A neutral vacancy on the Zn sublattice (V_Zn) in Ca2Rh3Zn (R-3m) (24-atom cell) was studied in HSE12s, where its electronic density of states near the Fermi level (within about 0.4 eV) equals 0.473 states/eV per atom.

Within HSE, the neutral Rh self-interstitial (Rh_i) in SrRh6SiAs3 (P-6m2) (33-atom cell) is found to have an electronic density of states near the Fermi level (within about 0.4 eV) of 0.301 states/eV per atom.

Within vdW-DF2, a neutral vacancy on the Cu sublattice (V_Cu) (11-fold site) in CaCu8As4 (I4/m) (26-atom cell) is found to have an electronic density of states near the Fermi level (within about 0.4 eV) of 0.353 states/eV per atom.

Ru replacing Ir (Ru_Ir) (9-fold site) in Ir5Sn7 (I4mm) (1 in 15) was studied in HSE, where its electronic density of states near the Fermi level (within about 0.4 eV) equals 0.320 states/eV per atom.

Within rev-vdW-DF2, TiTaSnTe6 (P1) is found to have an electronic density of states near the Fermi level (within about 0.4 eV) of 0.496 states/eV per atom.

As replacing Te (As_Te) (next to 3 Re) in TaRe3S4Te4 (R3m) (1 in 16) was studied in r²SCAN, where its electronic density of states near the Fermi level (within about 0.4 eV) equals 0.394 states/eV per atom.

A neutral H interstitial in Ti4MoSi3 (Cmmm) (32-atom cell) was studied in r2SCAN+D3(BJ), where its electronic density of states near the Fermi level (within about 0.4 eV) equals 0.691 states/eV per atom.

Ag substituting for Ni (site 4 of 4) in RuCo7Ni4 (P3m1) (8.33% Ag) was studied in v2-sregTM, where its electronic density of states near the Fermi level (within about 0.4 eV) equals 1.003 states/eV per atom, its spin polarisation near the Fermi level equals -51.66 %, its total magnetization of the cell equals 40.94 μB and its maximum site-projected spin moment equals 1.799 μB.

Mn replacing Fe (Mn_Fe) in Fe2PtPdSi2 (P4mm) (1 in 8) was studied in GGA-PBEsol, where its electronic density of states near the Fermi level (within about 0.4 eV) equals 0.655 states/eV per atom, its spin polarisation near the Fermi level equals -57.07 %, its total magnetization of the cell equals 14.35 μB and its maximum site-projected spin moment equals 2.367 μB.

Within LDA (VWN), AgCuTl2Cl6 (I4/mmm) is found to have an electronic density of states near the Fermi level (within about 0.4 eV) of 0.243 states/eV per atom.

Neutral B in an interstitial position (B_i) in CrPd14Ga (P4/mmm) (32-atom cell) was studied in HSE, where its electronic density of states near the Fermi level (within about 0.4 eV) equals 0.582 states/eV per atom, its spin polarisation near the Fermi level equals 37.76 % and its maximum site-projected spin moment equals 3.614 μB.

Within rVV10, P replacing S (P_S) (site 5 of 6) in SnNbVS6 (P3m1) (4.17% P) (remark: doubtful: the cells may differ in a second way, such as a distortion that only some of them made, so their differences needn't come from the stated change) is found to have an electronic density of states near the Fermi level (within about 0.4 eV) of 0.401 states/eV per atom, a spin polarisation near the Fermi level of 39.56 %, a total magnetization of the cell of 4.124 μB and a maximum site-projected spin moment of 1.199 μB.

L12 CrPt3 (Pm-3m) was studied in HSEsol (remark: doubtful: the cells may be in different spin or electronic states, so their differences needn't come from the stated change), where its electronic density of states near the Fermi level (within about 0.4 eV) equals 0.811 states/eV per atom, its spin polarisation near the Fermi level equals 51.83 % and its maximum site-projected spin moment equals 3.372 μB. Experiment gives it an ordered moment of 2.22 μB (for Cr, 300 K, ordered alloy).

Within HSE, Ta5Nb5C2N3 (P3m1) is found to have an electronic density of states near the Fermi level (within about 0.4 eV) of 0.329 states/eV per atom.

In replacing Sn (In_Sn) in K2TiSnO6 (P4mm) (1 in 4) was studied in r²SCAN (remark: doubtful), where its electronic density of states near the Fermi level (within about 0.4 eV) equals 0.357 states/eV per atom, its total magnetization of the cell equals 9 μB and its maximum site-projected spin moment equals 0.577 μB.

Within MS-PBEl, Ba8Au2P (C2/m) is found to have an electronic density of states near the Fermi level (within about 0.4 eV) of 1.089 states/eV per atom.

Pb replacing Ru (Pb_Ru) in CsCl-type TiRu (1 in 16) was studied in MGGAC, where its electronic density of states near the Fermi level (within about 0.4 eV) equals 0.348 states/eV per atom.

Zr4V8W4CN7 (Fmm2) was studied in r²SCAN, where its electronic density of states near the Fermi level (within about 0.4 eV) equals 0.462 states/eV per atom and its enthalpy of mixing ΔH_mix from the Pmma end members ZrV2WN2 and ZrV2WC2 equals 2.014 meV atom⁻¹.

Sn replacing Mg (Sn_Mg) (site 1 of 2) in Mg3WPt12 (P4/mmm) (1 in 6) was studied in GGA-PBEsol, where its electronic density of states near the Fermi level (within about 0.4 eV) equals 0.624 states/eV per atom.

Within GGA-PBEsol, Ga replacing Al (Ga_Al) (site 2 of 3) in La2Ag3CuAl4 (P-4m2) (5% Ga) is found to have an electronic density of states near the Fermi level (within about 0.4 eV) of 0.642 states/eV per atom.

Within GGA-PBEsol, a neutral vacancy on the Al sublattice (V_Al) in MnAu4Al2 (I4/mmm) (28-atom cell) is found to have an electronic density of states near the Fermi level (within about 0.4 eV) of 0.471 states/eV per atom, a spin polarisation near the Fermi level of 2.27 % and a maximum site-projected spin moment of 3.614 μB.

Within HISS, Zn replacing Co (Zn_Co) (site 1 of 3) in TiRu2IrCo4 (C2/m) (1 in 16) (remark: doubtful: the cells may be in different spin or electronic states, so their differences needn't come from the stated change) is found to have an electronic density of states near the Fermi level (within about 0.4 eV) of 0.331 states/eV per atom and a total magnetization of the cell of 33.18 μB.

Within GGA-PBEsol, L21 MnCo2Sn is found to have an electronic density of states near the Fermi level (within about 0.4 eV) of 0.443 states/eV per atom, a spin polarisation near the Fermi level of 48.95 % and a maximum site-projected spin moment of 3.146 μB. Experiment gives it an ordered moment of 4 μB (L2_1, for Mn).

Within r2SCAN+SOC, Cu replacing Zn (Cu_Zn) in Ba2ZnSi3 (Fmmm) (1 in 4) is found to have an electronic density of states near the Fermi level (within about 0.4 eV) of 0.375 states/eV per atom.